{"formula": "beta-Ga₂O₃", "case": "Li_{Ga}–Be_{Ga} pair, charge -2, spin 1/2, on the Ga site with 4 O at a mean 1.84 Å and the Ga site with 6 O at a mean 2.00 Å, about C1 symmetry, nucleus: Li with 6 O at 1.97 to 2.29 Å, part of the defect, 2.26 Å from the atom with the most spin", "xc": "PBEsol on HSE06 geometries", "⁷Li isotropic hyperfine coupling constant [MHz]": -0.87, "anisotropic ⁷Li hyperfine constant b (A∥ = a + 2b) [MHz]": 1.37, "nuclear quadrupole coupling constant of lithium-7 [MHz]": -0.08, "Voronoi atomic spin population ρ [electrons]": -0.003}
{"formula": "wurtzite AlN", "sg": "P63mc", "case": "Li on Al's site next to Ti on Al's site, charge +1, spin 1, about C1 symmetry, nucleus: Li with 4 N at 1.91 to 2.28 Å, part of the defect, 2.16 Å from the atom with the most spin", "xc": "DD-PBE0 on HSE06 geometries", "remark": "the ground state is unsure", "⁷Li isotropic hyperfine coupling constant [MHz]": -3.23, "anisotropic ⁷Li hyperfine constant b (A∥ = a + 2b) [MHz]": -1.66, "nuclear quadrupole coupling constant of lithium-7 [MHz]": 0.36, "Voronoi atomic spin population ρ [electrons]": 0.073}